First-principles data

intermetallic Au4Ag3CdIn (Cm, No. 8) was studied in OFR2, where its density of states N(E) averaged over approximately EF ± 0.4 eV equals 0.298 states/eV per atom.

Within PBEsol, Al substituting for Mg in Ca2MgCu2 (P-3m1) (1 in 6) is found to have a substitution energy E_sub of -0.70 eV.

Within EAM (force field), intermetallic MoCo8 (I4/mmm, No. 139) (remark: doubtful: it relaxed to a cell whose proportions differ from the given one's by over 8%) is found to have a volume per atom of 11.7 Å^3/atom.

Within PBEsol, the tin sulfide SnS (P4/nmm, No. 129) is found to have a unit cell dimension a of 4.060 angstrom, a unit-cell edge length c of 5.745 angstrom, a crystallographic density Dx of 5.289 g/cm3, a mean distance to the closest neighbouring atom of 2.813 angstrom and a separation of the closest pair of atoms of 2.813 angstrom. In experiments on SnS (herzenbergite, Pnma), the density is 5.2 g/cm³ (from X-ray cell).

Al8As7B2P2Sb (Pm, No. 6) was studied in HSE06 (remark: doubtful: it includes the strain energy of another functional's geometry), where its E_form equals -0.34 eV atom⁻¹.

Ta substituting for Nb in NbCo4Ni (F-43m) (1 in 4) was studied in r²SCAN+rVV10, where its substitution energy E_sub equals -0.12 eV.

Within SOGGA, intermetallic Rh5Pt2 (001) (I4/mmm, No. 139) (13.4 Å film) is found to have an electron work function of 5.59 eV.

Within MS-B86bl, the cesium silver selenide CsAg3Se2 (C2/m, No. 12) is found to have a calculated band gap Eg of 0.39 eV.

Within r2SCAN, Cu at the Pd position (4-fold site) in lanthanum palladium silver phosphide La2Pd3AgP4 (C222, No. 21) (1 in 9) is found to have a density of states N(E) averaged over approximately EF ± 0.4 eV of 0.310 states/eV per atom.

ZnB2C8N8 (P-3m1) was studied in rev-vdW-DF2, where its volume per atom equals 15.1 Å^3/atom.

The (110) surface of Ca2PtAu (P21/m) (10.2 Å film) was studied in HISS, where its electron work function equals 3.84 eV.

the scandium platinum selenide Sc6PtSe5 (C2/m, No. 12) was studied in PET-MAD-S 1.6 (machine-learned potential), where its E_form equals -1.73 eV atom⁻¹.

A two-dimensional crystal of gold iodide AuI (C2/m, No. 12) (1 layer) was studied in LDA (remark: doubtful), where its effective mass of electrons equals 1.45 mₑ.

Within PBEsol, C2HfS2Sc3 (11-20) (P3m1, No. 156) (8.5 Å film) is found to have a density of states N(E) averaged over approximately EF ± 0.2 eV of 0.254 states/eV per atom.

Within HSE06, intermetallic KSrBi (10-10) (P63/mmc, No. 194) (10.2 Å film) is found to have a calculated band gap Eg of 0.00 eV.

Within r2SCAN, a (001) slab of roterbärite (BiCuPdSe3) (20.0 Å film) is found to have a VBM depth below vacuum of 5.20 eV.

Within HISS, a neutral missing Si atom in CGe3Si2 (I-4m2, No. 119) (54-atom cell) is found to have a density of states N(E) averaged over approximately EF ± 0.4 eV of 0.050 states/eV per atom.

Within HSE06, the (110) surface of SnGe2 (Imma) (6.0 Å film, hydrogen-capped) is found to have a calculated band gap Eg of 2.62 eV.

Zn4In4Ga3Ge (P1) was studied in HSE06, where its E_form equals 0.07 eV atom⁻¹.

Within HSE06, As at the C position in a sheet of CoC4N2H4Cl2 (1 in 8) (remark: doubtful: the cell isn't fully relaxed) is found to have a calculated width of the largest electronic gap close to EF of 1.376 eV, a calculated ε(lowest unoccupied) − ε(highest occupied) of 1.376 eV, a net spin magnetic moment per cell of 3 μB and a highest spin magnetic moment among all atomic sites of 2.549 μB.

Within optB88-vdW, intermetallic Mn3Co5Ni2 (P4/mmm, No. 123) (remark: not the ground state) is found to have a density of states N(E) averaged over approximately EF ± 0.4 eV of 1.452 states/eV per atom, a degree of spin polarisation around EF of -4.65 % and a highest spin magnetic moment among all atomic sites of 1.568 μB.

the thallium cadmium chromium chloride TlCdCrCl6 (P312, No. 149) was studied in MACE-MPA-0 (machine-learned potential), where its volume per atom equals 30.5 Å^3/atom.

Within PBEsol, neutral interstitial Li in stillwellite-type BO5PPb (24-atom cell, from the pure elements) is found to have an energy of formation of 0.59 eV.

Zr at the La position in LaOPTi (P4/nmm, No. 129) (1 in 8) was studied in HSE06, where its density of states N(E) averaged over approximately EF ± 0.4 eV equals 0.351 states/eV per atom.